Within MN15, Mg3SnSTeSe2 (Cm) (remark: doubtful: it includes the strain energy of another functional's geometry) is found to have a ΔE_mix vs. Cm Mg3SnSSe3 and Cm Mg3SnSTe3 of 13.09 meV per atom.